ωB97M-V//ωB97X-D3(BJ) predicts that the gas-phase dissociation IrCp(PMe3)⁺ → IrCp + PMe3⁺ (remark: not checked against measurements) has a ΔE of dissociation at 0 K of 4.90 eV.
rev-vdW-DF2 gives Ta(NH)I4 adsorbed on (10-11)-oriented ε-TaN terminated by nitrogen atoms a shortest interfacial Ta–N bond, adsorbate Ta to surface N of 2.02 Å, a shortest Ta_ads–Ta_surf distance of 2.89 Å, a shortest interfacial I–Ta bond, adsorbate I to surface Ta of 2.82 Å, a shortest interfacial N–Ta bond, adsorbate N to surface Ta of 2.19 Å, a maximum Ta-I bond length within the adsorbate of 3.08 Å and a Ta-N bond length of the adsorbed species of 2.02 Å.
a mean-field microkinetic model on r2SCAN+rVV10//rev-vdW-DF2 (worse than guessing on published processes) predicts that thermal ALD of CoSi on Co/Si-terminated CoSi(100) from Co(CH2CHCH2)(CO)3, then Si2H6 (doses: 10 Pa for 2 s then 100 Pa for 10 s, with 5 s purges) (remark: this model missed its lab check; growth from the precursor alone may be false; the model has no sink for the precursor's carbon, so any that stays limits growth; the slab's lower magnetic state isn't used; no growth of CoSi, with solid SiC favoured; that may be false, as this functional puts deposition too far uphill; not yet steady; a gap in growth may be false, as a full layer can jam in the model) has a net Co atom uptake per ALD cycle at 200 °C of 0.0079 atoms/nm² and a net Si atom uptake per ALD cycle at 200 °C of 0.016 atoms/nm².
transition-state theory on optB88-vdW//r2SCAN+rVV10 predicts that the reaction Ru(tmm)(CO)3 → Ru(tmm)(CO)2* + CO (Ru(tmm)(CO)3 = tricarbonyl(trimethylenemethane)ruthenium) at a full inhibitor layer of (dimethylamino)trimethylsilane (bound by SiMe3(NMe2) + H* → SiC3H9* + C2H7N; 3.0 per nm²) on hydroxylated m-ZrO2(-111) with 4.5 × 10¹⁴ bridging OH/cm² (A = 1.33 nm², P = 10 Pa) (remark: not checked against measurements; from a constrained structure, not a true saddle; with estimated vibrations) has an Arrhenius activation energy at 250 °C, relative to the adsorbed state of 4.05 eV, a log10 k_fwd (k_fwd in s⁻¹, adsorbed reactant) at 250 °C of -26.1 and a decadic logarithm of the reaction probability per incident molecule at 250 °C of -39.1.
r2SCAN+rVV10 predicts that the reaction SiHCl(g) → SiHCl* (addition to dangling bonds; the Si atom bridges the two sites) at the two atoms of the upper terrace's last dimer (bare Si and bare Si) on clean Si(001)-2×1 with rebonded SB steps (4.73 nm² cell) (remark: this method missed its lab check on barriers; no saddle was found; the steps were kept buckled, though a level form with spins is lower in some methods) has an activation energy from the start of the reaction path of 0.00 eV.
DFT-r2SCAN gives O dopant at the fcc-Cu Σ17[001](410) STGB (0.79 nm² per solute atom) (remark: not checked against measurements) an E(solute at its most stable site on either fracture surface) − E(solute on an interstitial site in bulk Cu) of -2.22 eV.
PW6B95-D3(BJ)//ωB97X-D3(BJ) gives the reactant complex of the gas-phase protolysis TiF4 + HCOOH → Ti(HCOO)F3 + HF (singlet) (remark: not checked against measurements) a relative enthalpy ΔH at 298 K (isolated reactants taken as zero) of -57.1 kJ mol⁻¹.
rev-vdW-DF2 gives Mo(acac)2 adsorbed on the Mo(110) surface (acac: acetylacetonate) a shortest Mo_ads–Mo_surf distance of 2.55 Å, a shortest interfacial C–Mo bond, adsorbate C to surface Mo of 2.27 Å, a shortest interfacial H–Mo bond, adsorbate H to surface Mo of 2.08 Å, a shortest interfacial O–Mo bond, adsorbate O to surface Mo of 2.14 Å, a C-H bond length of the adsorbed species of 1.15 Å and a d_max(C-C) within the adsorbate of 1.51 Å.
transition-state theory on rev-vdW-DF2//r2SCAN+rVV10 (no better than guessing on published processes) gives the initial uptake of isopropoxodimethylaluminium after the inhibitor bis(dimethylamino)dimethylsilane (100 Pa; a layer with a one-molecule gap in each cell wherever it stays) on pristine Cu(111) compared to a-SiO2 with a surface OH density of 4.1 per nm² (precursor pressure of 10 Pa) (remark: this method missed its lab check on sticking probabilities; first steps on ideal surfaces, not a film's selectivity; one patch of a glass that a learned potential made; the reference surface relaxed to a lower form; the slab has a lower form; this approach missed its lab check on selectivity; uptake on Cu(111) may be too high; uptake on SiO2 may be too high) a log10(R_Cu(111)/R_SiO2) for uptake at 150 °C of 0.1.
ωB97M-V//ωB97X-D3(BJ) gives the dissociation of TaCl4(NC4H8) into TaCl3(NC4H8) and Cl in the gas phase (ligand: pyrrolidino) (remark: not checked against measurements) a ΔE_diss(0 K) of 3.84 eV.
DFT (LDA) gives the intermediate structure of antiparallel bilayer PtSe2 halfway between its AbC-AcB and AbC-BaC states (stacking sequence read from the bottom up, capital letters denote anions) (remark: not checked against measurements) a stacking energy ΔE_stack relative to the AbC AcB registry of 36.81 meV per unit cell and an interlayer separation measured between the facing planes of atoms of 2.805 Å.
DFT-HSE06 predicts that Pt_Mo in free-standing monolayer 2H-MoS2 (remark: such sites, shapes and spins missed their lab check) has a distance from Pt to the nearest S atom, charge state q = -2 of 2.31 Å and a QB(Pt) at q = -2 of 0.26 e.
PBE0-D3(BJ) gives the gas-phase reaction Ge(iBu)4 → GeH(iBu)3 + Me2C=CH2 (remark: not checked against measurements) an enthalpy of activation, ΔH‡, at T = 298 K for one step of 340.6 kJ mol⁻¹ and a one-step activation entropy at 298 K and 1 bar of 8 J/(mol K).
r2SCAN+rVV10 predicts that monoclinic (P21/c) ZrO2 with Ga on 12.5% of the cation sites and compensating vacancies on 3.12% of the O sites (clamped to the polar phase's (001) plane at -2% biaxial strain, in its own lowest orientation, one quasi-random Zr28Ga4O62 cell) has an average dynamical charge of Ga, Born (transverse) of 3.59 e, an average dynamical charge of Zr, Born (transverse) of 5.23 e and an average dynamical charge of O, Born (transverse) of -2.59 e.
DFT-HSE06 predicts that a missing yttrium atom in cubic yttrium sesquioxide in Ia-3 (charge 0, spin 1/2, on the Y site with 6 O at a mean 2.28 Å, about C2 symmetry, nucleus: Y with 6 O at 2.19 to 2.61 Å, 2.61 Å from the atom with the most spin, mean of 2 alike) has an atomic spin population (Voronoi partitioning) of -0.001 electrons and a d-orbital spin population in the atom's PAW sphere of -0.001 electrons.
r2SCAN with semicore states gives an O atom (bonded to 2 In and 1 Ga at 1.89 to 2.16 Å) in low-density non-crystalline InGaZnO4 (mass density 5.53 g/cm³) (quenched, defect-free, sample ID 6) (remark: such values missed their lab check; a learned potential made the glass) an oxygen-17 quadrupolar coupling C_Q of 5.00 MHz.
DFT-HSE06 predicts that a tungsten-for-hafnium substitution in ordered Hf0.5Zr0.5O2 in Pc (spin magnetic moments of 1 and 0 μB in charge states -3 and -4, respectively) (remark: such values missed their lab check) has a reorganisation energy λ for q = -3, starting at the q = -4 equilibrium geometry of 1.18 eV, a Huang–Rhys factor S for relaxation in charge state -3 from the geometry of charge state -4 of 54, an effective phonon frequency ħΩ for charge state -3 in the -3/-4 configuration coordinate diagram of 17 meV, a reorganisation energy λ for q = -4, starting at the q = -3 equilibrium geometry of 0.82 eV, a Huang–Rhys factor S for relaxation in charge state -4 from the geometry of charge state -3 of 39 and an effective phonon frequency ħΩ for charge state -4 in the -3/-4 configuration coordinate diagram of 15 meV.
r2SCAN ΔSCF on r2SCAN+rVV10 geometries gives a Mo atom (bonded to 5 C and O, and to O of the surface) of intact adsorbed Mo(CO)6 on Ir(111), with a quarter layer of O in fcc hollows (2×2) (coverage 0.98 per nm²) (remark: its lab check passed, but had no case like this; partly dissociated, with a bond stretched by over 18%; its calibration, in a metal, may not carry over; at best metastable, as a reacted form is lower; a bond of the surface opens; less sure for a transition metal in a compound) a binding energy of the Mo 3d5/2 photoemission line (zero at the Fermi level, calibrated using one measured line) of 228.16 eV.
DFT-PBEsol gives H_{i} migration in c-boron nitride (path: the lowest for long-range travel, charge -1) (remark: not checked against measurements) an Em of 1.43 eV, an activation volume for migration (positive when the barrier increases with pressure) of 2.1 Å3, a biaxial strain sensitivity of the activation energy for migration, (001) plane, tension positive, signed minimum over orientations of -114 meV/%, a dE_m/dε for in-plane biaxial strain, (001) plane (ε > 0 in tension, max. over orientations) of -1 meV/%, a minimum strain derivative of the migration barrier over orientations, uniaxial stress along [110] (tensile strain positive) of -197 meV/% and an upper limit over orientations of the slope of hopping barrier versus tensile strain, uniaxial loading along [110] of 82 meV/%.
r2SCAN-D4/SMD//B3LYP-D4 with 12 explicit outer waters gives the aqueous half-reaction [Ir(NH3)4(H2O)2]⁴⁺ + e⁻ ⇌ [Ir(NH3)4(H2O)2]³⁺ (remark: the method's mean absolute error on like measurements is 0.30 V) a standard redox potential (vs. SHE) of 2.92 V.
scalar-relativistic r2SCAN predicts that an isolated pair of neutral C and F atoms (lowest electronic state found, spin-unrestricted) has a net number of unpaired spins at a separation of 0.05 Å of 3, a net number of unpaired spins at a separation of 0.07 Å of 1, a net number of unpaired spins at a separation of 0.1 Å of 1, a net number of unpaired spins at a separation of 0.125 Å of 1, a net number of unpaired spins at a separation of 0.15 Å of 3 and a net number of unpaired spins at a separation of 0.2 Å of 3.
r2SCAN+rVV10 gives the reaction Mg-O + H2O → Mg-OH + H-O of one molecule with one Mg-O bond in CaMgSi2O6 (amorphous) (at one 2.01 Å bond picked as typical, with the attacked Mg bonded to 6 O, and the leaving O to 1 Si, 2 Mg and 1 Ca at angles of 100°, 110° and 126° to the bond, at the transition state) (remark: a learned potential made the glass; other bonds change too; the attacked bond doesn't fully break) a net Bader charge of the magnesium atom under attack of 1.67 e, a net atomic charge of the leaving O from Bader analysis of -1.50 e, a Bader charge on the O atom of the molecule of -1.40 e and an AIM charge on the hydrogen atom being transferred of 0.63 e.
HSE06-D3(BJ)//r2SCAN+rVV10 predicts that the reaction O-H* + Hf(NMe2)4 → O-Hf(NMe2)3* + HNMe2 (Hf(NMe2)4 = tetrakis(dimethylamido)hafnium) at a full inhibitor layer of acetic acid (bound by AcOH + OH* → C2H3O2* + H2O; 4.1 per nm²), less one molecule per cell, on OH-terminated amorphous TiO2 (4.1 OH nm⁻²) (supercell area of 1.46 nm²) (remark: not checked against measurements; from a constrained structure, not a true saddle; one patch of a glass that a learned potential made) has an apparent activation energy relative to the separated reactants of -1.34 eV and a transition-state destabilization by the inhibitor (positive if raised), inhibited minus uninhibited surface at their respective best sites of 0.99 eV.
DFT-PBEsol predicts that the 8-formula-unit SrHfO3 perovskite supercell with 1 Ga substituted for Hf and 1 F for O (most stable arrangement identified, P1 cell fully relaxed at 0 GPa) (remark: not checked against measurements) has a lowest non-acoustic phonon frequency at the gamma point (40-atom cell, LO-TO splitting omitted) of 68 cm^-1 and a highest Γ-point optical phonon frequency (40-atom cell, without LO-TO splitting) of 816 cm^-1.